{"compound": "Al2Fe3Pb", "space_group": "No. 187", "method": "RPA@PBEsol", "remark": "doubtful: it includes the strain energy of another functional's geometry", "formation energy per atom [eV per atom]": 0.0}
{"compound": "IrPS", "space_group": "No. 198", "system": "uniaxial strain ∥ [001]: +3.6%, transverse dimensions constant", "method": "DFT-HSE06", "lowest q = 0 optical phonon frequency ν_opt (minus sign if imaginary) [cm^-1]": 135.6}
{"compound": "Cd2PbS2Te", "space_group": "No. 44", "method": "TPSS", "remark": "doubtful: it relaxed to a cell whose proportions differ from the given one's by over 8%", "computed band-gap energy [eV]": 1.1}
{"compound": "AsC2Hf4Si", "space_group": "No. 187", "method": "DFT-HSE06", "volume [Å³/atom]": 16}
{"compound": "NTi", "space_group": "No. 63", "system": "constrained to the MoN lattice", "method": "HSE12", "electronic DOS in a window of about ±0.4 eV centered on the Fermi energy [states/eV per atom]": 0.393}
{"compound": "Ta3Ni", "space_group": "Pm-3n", "method": "BEEF-vdW", "volume [Å³/atom]": 17}
{"compound": "In2Nb3Rh4Ta", "space_group": "No. 38", "method": "optPBE-vdW", "volume [Å³/atom]": 17}
{"compound": "AlGa3In2Sb6", "space_group": "No. 156", "method": "DFT-HSE06", "computed band-gap energy [eV]": 0.4}
{"compound": "As2BrCClSr2", "space_group": "No. 8", "system": "-1.5% [010] uniaxial strain", "method": "SevenNet-0+D3(BJ) (machine-learned potential)", "remark": "doubtful: it relaxed to a cell whose proportions differ from the given one's by over 8%", "lowest q = 0 optical phonon frequency ν_opt (minus sign if imaginary) [cm^-1]": 48.30}
{"compound": "Br5IIn2Sn2", "space_group": "No. 8", "method": "r2SCAN+SOC", "formation energy per atom [eV per atom]": -0.8}
{"compound": "Mg3Se4Zn", "space_group": "No. 123", "method": "LAK", "remark": "doubtful", "harmonic mean of the directional hole effective masses [m₀]": 0.514}
{"compound": "CuNiSb2Sr2", "space_group": "No. 187", "system": "(0001)-plane biaxial strain: +2.4%", "method": "DFT-HSE06", "volume [Å³/atom]": 27}